Calculated properties

| Formula | Symmetry | Functional | Volume [Å^3/atom] |
|---|---|---|---|
| AlIn₂AsSb₂ | I-4m2, tetragonal | DFT (LDA) | 30.1 |
| Zn₄S₃Te | R3m, rhombohedral | vdW-DF2 | 24.2 |